Calculations on the gas-phase dissociative electron attachment e⁻ + Mo(Me-amd) → Mo + Me-amd⁻ (Me-amd: N,N'-dimethylacetamidinato) with CCSD(T)//ωB97X-D3(BJ) (remark: not checked against measurements) yield a 0 K thermochemical threshold energy of 1.00 eV. With B2GP-PLYP-D3(BJ)//ωB97X-D3(BJ), we obtain for the gas-phase dissociative electron attachment e⁻ + GaH(OMe)2 → Ga(OMe)2 + H⁻ (remark: not checked against measurements) a 0 K thermochemical threshold energy of 2.82 eV. Calculations on the gas-phase EI fragmentation PFCl2 + e⁻ → [PCl2]⁺ + F + 2e⁻ with r2SCAN-D4//ωB97X-D3(BJ) (remark: not checked against measurements) yield a 0 K thermochemical threshold energy of 13.60 eV. With PBE0-D3(BJ)//ωB97X-D3(BJ), we obtain for the gas-phase dissociative ionization e⁻ + ZrCl4(OMe2) → ZrCl4 + Me2O⁺ + 2 e⁻ (remark: not checked against measurements) a 0 K thermochemical threshold energy of 10.26 eV. With PBE0-D3(BJ)//ωB97X-D3(BJ), we obtain for the gas-phase dissociative electron attachment e⁻ + SiCl3(NEtMe) → SiCl2(NEtMe)⁻ + Cl (remark: not checked against measurements) a 0 K thermochemical threshold energy of 2.46 eV. With CCSD(T)//ωB97X-D3(BJ), we obtain for the gas-phase dissociative ionization e⁻ + ZnMe2(PH3) → ZnMe(PH3)⁺ + CH3 + 2 e⁻ (remark: not checked against measurements) a 0 K thermochemical threshold energy of 8.48 eV. Calculations on the gas-phase dissociative ionization e⁻ + Mo(iPrCp)H2 → MoH2⁺ (rearranged) + iPrCp + 2 e⁻ with r2SCAN-D4//ωB97X-D3(BJ) (remark: not checked against measurements) yield a 0 K thermochemical threshold energy of 10.54 eV. With PBE0-D3(BJ)//ωB97X-D3(BJ), we obtain for the gas-phase ion-pair formation e⁻ + MoO(NMe2) → Mo(NMe2)⁺ + O⁻ + e⁻ (remark: not checked against measurements) a 0 K thermochemical threshold energy of 11.18 eV. Calculations on the gas-phase dissociative electron attachment e⁻ + Ru(EtCp)(dmpd) → Ru(dmpd)⁻ + EtCp (dmpd: 2,4-dimethylpentadienyl) with r2SCAN-D4//ωB97X-D3(BJ) (remark: not checked against measurements) yield a 0 K thermochemical threshold energy of 4.49 eV. With r2SCAN-D4//ωB97X-D3(BJ), we obtain for the gas-phase dissociative electron attachment e⁻ + Te(iPr)Cl → Te(iPr)⁻ + Cl (remark: not checked against measurements) a 0 K thermochemical threshold energy of 0.98 eV. With r2SCAN-D4//ωB97X-D3(BJ), we obtain for the gas-phase EI fragmentation GeBrI2 + e⁻ → [GeBrI]⁺ + I + 2e⁻ (remark: not checked against measurements) a 0 K thermochemical threshold energy of 10.28 eV. Calculations on the gas-phase dissociative ionization e⁻ + CClBr → CCl⁺ + Br + 2 e⁻ with ωB97M-V//ωB97X-D3(BJ) yield a 0 K thermochemical threshold energy of 11.35 eV. Calculations on the SiH3⁺ + CH2⁻ channel in the electron-impact ion-pair dissociation of gas-phase CH2SiH3 (parent molecule: silylmethyl radical) with PBE0-D3(BJ)//ωB97X-D3(BJ) (remark: not checked against measurements) yield a 0 K thermochemical threshold energy of 11.76 eV. Calculations on the gas-phase dissociative ionization e⁻ + 2-C4F6 → CF3CCCF2⁺ + F + 2 e⁻ (parent molecule: hexafluoro-2-butyne) with PBE0-D3(BJ)//ωB97X-D3(BJ) yield a 0 K thermochemical threshold energy of 13.36 eV. With ωB97M-V//ωB97X-D3(BJ), we obtain for the gas-phase dissociative ionization e⁻ + GaH3(PMe3) → GaH2(PMe3)⁺ + H + 2 e⁻ (remark: not checked against measurements) a 0 K thermochemical threshold energy of 8.67 eV. With B2GP-PLYP-D3(BJ)//ωB97X-D3(BJ), we obtain for the reaction RuClBr(g) + e⁻ → RuCl(g) + Br⁻(g) (remark: not checked against measurements) a 0 K thermochemical threshold energy of 0.15 eV. With r2SCAN-D4//ωB97X-D3(BJ), we obtain for the gas-phase dissociative ionization e⁻ + TeMeBr → TeBr + CH3⁺ + 2 e⁻ (remark: not checked against measurements) a 0 K thermochemical threshold energy of 12.15 eV. Calculations on the gas-phase DEA channel GaCl(OH2) + e⁻ → GaCl⁻ + H2O with ωB97M-V//ωB97X-D3(BJ) (remark: not checked against measurements) yield a 0 K thermochemical threshold energy of 0.14 eV. Calculations on the NH2⁻ + Mg DEA channel of gaseous Mg(NH2) with ωB97M-V//ωB97X-D3(BJ) (remark: not checked against measurements) yield a 0 K thermochemical threshold energy of 1.06 eV. With r2SCAN-D4//ωB97X-D3(BJ), we obtain for the gas-phase dipolar dissociation e⁻ + (CF3CO)2O → CF3CO2⁻ + CF3CO⁺ + e⁻ (parent molecule: trifluoroacetic anhydride) (remark: not checked against measurements) a 0 K thermochemical threshold energy of 8.15 eV. Calculations on the gas-phase ion-pair formation e⁻ + YH(NHMe)2 → Y(NHMe)2⁺ + H⁻ + e⁻ with ωB97M-V//ωB97X-D3(BJ) (remark: not checked against measurements) yield a 0 K thermochemical threshold energy of 7.58 eV. With B2GP-PLYP-D3(BJ)//ωB97X-D3(BJ), we obtain for the gas-phase dissociative ionization e⁻ + InMe(NH2)2 → InMe(NH2) + NH2⁺ + 2 e⁻ (remark: not checked against measurements) a 0 K thermochemical threshold energy of 14.19 eV. With CCSD(T)//ωB97X-D3(BJ), we obtain for the reaction WHF5(g) + e⁻ → WF5⁺(g) + H⁻(g) + e⁻ (remark: not checked against measurements) a 0 K thermochemical threshold energy of 10.37 eV. With ωB97M-V//ωB97X-D3(BJ), we obtain for the gas-phase dissociative electron attachment e⁻ + AlCl2(StBu) → AlCl2⁻ + StBu (remark: not checked against measurements) a 0 K thermochemical threshold energy of 1.47 eV.